DFT results

| crystal | space group | case | method | remark | result |
|---|---|---|---|---|---|
| ZnInAlGeN4 | I-4 | (110) surface | r²SCAN | - | surface formation energy 2.0 J m-2 |
| B1 Be1 Ga1 O4 | No. 82 | - | r²SCAN | - | ρ 4.26 g cm⁻³; cohesion energy 5.89 eV atom⁻¹ |
| Mo1 V2 | No. 164 | (11-20) surface | r²SCAN | - | surface formation energy 2.9 J m-2 |
| Mn1 O6 Pb1 Sr1 U1 | No. 7 | - | r2SCAN+U | - | modulus of rigidity (G) 40 GPa; elastic modulus 107 GPa |
| CuAu-ordered Ga0.5Al0.5N | - | temperature: 300, grain: 20, mass of: Al, mass: 69.7 | Boltzmann equation in the hybrid HSE06, with Al's mass set to 69.7 | - | wave-like tunneling fraction of κ_L at 300 K from the HSE06 Boltzmann transport equation with one element's atomic mass altered 0.02 %; four-phonon scattering fraction for heat-carrying phonons at 300 K (BTE, HSE06, one element's mass changed) 5.7 %; κ_L-weighted median phonon MFP at 300 K (HSE06 BTE, one element's atomic mass modified) 238.1 nm; κ_L along a at 300 K (HSE06 BTE, one element's mass changed) 235.20 W m⁻¹ K⁻¹; κ_L along b at 300 K (BTE, HSE06, one element's mass modified) 235.20 W m⁻¹ K⁻¹; c-axis lattice thermal conductivity κ_l at T = 300 K from Boltzmann transport with the HSE06 hybrid functional and a modified mass for one element 221.25 W m⁻¹ K⁻¹ |
| Bi1 Fe2 La1 O6 | No. 146 | - | r2SCAN+U, at 0 K, by one route | - | P_sp 57.0 μC/cm2 |
| Al1 Au1 Te2 | No. 122 | temperature: 600, bands: hse06, carriers: holes, doping: 19 | AMSET without the carriers' screening of phonons (r2SCAN's bands fitted to HSE06's, with spin-orbit coupling) | - | AMSET-calculated hole mobility μ_h at 600 K 34 cm² V⁻¹ s⁻¹; hole mobility μ_h at 600 K along the second-highest-mobility axis (AMSET) 29 cm² V⁻¹ s⁻¹; fraction of hole scattering due to polar phonons in the pure crystal at 600 K 97 %; inverse hole lifetime due to polar phonons in the impurity-free crystal at 600 K 100.8 per ps; μ_h (p = 10¹⁹ cm⁻³, 600 K, AMSET) 29 cm² V⁻¹ s⁻¹; AMSET-predicted p-type electrical conductivity at a carrier density of 10¹⁹ cm⁻³ and T = 600 K 46 S/cm |
| AgAlSe2 | P212121 | temperature: 300 | r²SCAN | - | isotopically pure average lattice thermal conductivity at 300 K (r2SCAN, BTE) 0.46 W m⁻¹ K⁻¹; relative weight of four-phonon processes in the scattering of heat-conducting phonons at 300 K (r2SCAN Boltzmann transport) 20.6 %; thermal-conductivity-weighted median phonon mean free path at 300 K from r2SCAN BTE calculations 10.0 nm |
| TiSi2-type titanium digermanide | - | spin-orbit: if heavy | r²SCAN | - | r2SCAN electron-phonon resistivity at 300 K in the lowest-resistivity direction, including any SOC correction 12.93 μΩ cm; ρ_max/ρ_min over directions (r2SCAN, SOC-corrected where applicable) 1.19; ρ_ph(77 K) from Ziman's resistivity formula 1.72 μΩ cm; d ln ρ_e-ph/dT at T = 300 K (r2SCAN, SOC-corrected where applicable) 0.378 % per K; τ_Drude (300 K, r2SCAN, SOC-corrected where applicable) 14.0 fs; Drude plasma energy at the r2SCAN level, with any correction for the spin-orbit interaction 5.02 eV |
| B1 Sc3 Sn1 | No. 221 | (210) surface | r²SCAN | - | surface formation energy 1.8 J m-2 |
| molybdenum dichloride dioxide | No. 36 | - | HSE | - | computed band gap 3.5 eV |
| Hg1 Sn4 | No. 191 | (10-11) surface | r²SCAN | perhaps lowered by a distortion | surface formation energy 0.4 J m-2 |
| C2 Hf3 N1 | No. 71 | spin-orbit: if heavy | the Boltzmann equation for a metal (r2SCAN, scaled by Ziman's formula, with PBEsol's spin-orbit correction) | - | r2SCAN Ziman electron-phonon resistivity at 77 K, SOC-corrected where applicable 1.07 μΩ cm |
| dysprosium vanadate | No. 88 | - | r²SCAN | - | formation energy from the elements -3.3 eV atom⁻¹ |
| Ca2CrVO6 | P21/c | - | r2SCAN+U, with HSE06's ε∞ | - | top of the phonon spectrum at Γ with the LO–TO correction applied 793 cm^-1; refractive index for light polarised along the slowest principal axis 2.49 |
| Al14 Ge2 La6 Sb19 Sn18 | No. 164 | - | GGA-PBEsol | - | bulk modulus B 50 GPa |
| Fe1 H6 Li1 Lu1 | No. 216 | temperature: 300 | r²SCAN | - | r2SCAN Boltzmann-transport lattice thermal conductivity κ_l along the best-conducting direction at 300 K 6.15 W m⁻¹ K⁻¹; isotopically pure average lattice thermal conductivity at 300 K (r2SCAN, BTE) 6.19 W m⁻¹ K⁻¹; relative weight of four-phonon processes in the scattering of heat-conducting phonons at 300 K (r2SCAN Boltzmann transport) 12.0 %; thermal-conductivity-weighted median phonon mean free path at 300 K from r2SCAN BTE calculations 42.0 nm; BTE-calculated LTC along the a axis at 300 K using r2SCAN 6.15 W m⁻¹ K⁻¹; b-axis κ_l at T = 300 K obtained by solving the BTE with the r²SCAN functional 6.15 W m⁻¹ K⁻¹ |
| GaSbO4 | I41md | temperature: 300 | Boltzmann equation in the hybrid HSE06 | - | direction-averaged lattice thermal conductivity κ_lat at 300 K from the HSE06 phonon BTE 25.18 W m⁻¹ K⁻¹; lowest principal lattice thermal conductivity κ_lat at T = 300 K with the HSE06 hybrid functional 23.6 W m⁻¹ K⁻¹; ratio of κ_L along the most conductive direction to that along the least conductive at 300 K (Boltzmann transport, HSE06) 1.20; average phonon broadening relative to mode frequency at 300 K from the BTE with the HSE06 hybrid functional 1.07 %; κ_C/(κ_P + κ_C) at 300 K (phonon BTE, HSE06) 2.27 % |
| Cu2 O3 Pd1 | No. 66 | temperature: 300 | r2SCAN+U | - | four-phonon scattering fraction for heat-carrying modes at 300 K from the Boltzmann transport equation with r2SCAN+U 8.2 %; mean free path at which the normalized cumulative κ_ph reaches 0.5 at 300 K in r²SCAN+U BTE calculations 138.4 nm; increase in κ_L for isotopically pure versus natural material at 300 K in r2SCAN+U 4.8 % |
| ordered Ge0.75Si0.25O2 | No. 71 | - | r²SCAN | - | net magnetic moment μ 0.0 μ_B/atom |
| PbNb2O6 | P-3 | - | r²SCAN | - | computed band gap 3.0 eV |
| W2Si2AsP5 | P3m1 | temperature: 300 | r2SCAN+rVV10 | - | c-axis phonon thermal conductivity κ_ph at T = 300 K (Boltzmann transport equation, r²SCAN meta-GGA) 2.08 W m⁻¹ K⁻¹ |
| ordered RuGe0.5Si0.5 | No. 4 | temperature: 600, bands: hse06 | Boltzmann transport at a constant relaxation time (r2SCAN's bands fitted to HSE06's, with spin-orbit coupling) | - | S (undoped, T = 600 K) 33 μV/K |
| ordered GaSb0.25As0.75 | No. 215 | - | r2SCAN, of the electrons alone, at long wavelengths | - | birefringence 0.000; refractive index n 3.601 |
| N2 O19 Sc4 Si6 Zr2 | No. 12 | - | r²SCAN | - | modulus of rigidity (G) 80 GPa; elastic modulus 208 GPa |
| Cu1 Si1 Ta1 | No. 139 | (001) surface | r²SCAN | - | surface formation energy 2.1 J m-2 |
| Ba2 Ga1 O5 Y1 | No. 14 | - | HSE | - | computed band gap 5.2 eV |
| LaBO3 | Pnma | - | r²SCAN | - | BTE-calculated LTC along the a axis at 300 K using r2SCAN 4.08 W m⁻¹ K⁻¹; b-axis κ_l at T = 300 K obtained by solving the BTE with the r²SCAN functional 4.07 W m⁻¹ K⁻¹; c-axis phonon thermal conductivity κ_ph at T = 300 K (Boltzmann transport equation, r²SCAN meta-GGA) 4.11 W m⁻¹ K⁻¹; thermal-conductivity-weighted median phonon mean free path at 300 K from r2SCAN BTE calculations 16.7 nm; isotopically pure average lattice thermal conductivity at 300 K (r2SCAN, BTE) 4.48 W m⁻¹ K⁻¹; relative weight of four-phonon processes in the scattering of heat-conducting phonons at 300 K (r2SCAN Boltzmann transport) 7.0 % |
| Cs2 K2 O1 | No. 63 | wavelength: 633, thickness: 10 | r2SCAN, for the best-conducting or the mean polarisation | - | lowest plasmon resonance energy (max-conductivity or avg. polarization) 2.25 eV |
| O8 Pd1 Sn3 | No. 65 | - | HSE | - | formation energy from the elements -1.3 eV atom⁻¹ |
| Mg2 N2 O1 Ta1 | No. 194 | - | r²SCAN | - | ρ 7.57 g cm⁻³; formation energy ΔE_cp relative to the most competing phases 49 meV atom⁻¹; cohesion energy 5.82 eV atom⁻¹ |
| InSiAs | Imm2 | - | r2SCAN+rVV10 | - | BTE-calculated LTC along the a axis at 300 K using r2SCAN 22.25 W m⁻¹ K⁻¹; b-axis κ_l at T = 300 K obtained by solving the BTE with the r²SCAN functional 14.40 W m⁻¹ K⁻¹; c-axis phonon thermal conductivity κ_ph at T = 300 K (Boltzmann transport equation, r²SCAN meta-GGA) 17.17 W m⁻¹ K⁻¹; thermal-conductivity-weighted median phonon mean free path at 300 K from r2SCAN BTE calculations 219.8 nm; isotopically pure average lattice thermal conductivity at 300 K (r2SCAN, BTE) 18.05 W m⁻¹ K⁻¹; relative weight of four-phonon processes in the scattering of heat-conducting phonons at 300 K (r2SCAN Boltzmann transport) 13.7 % |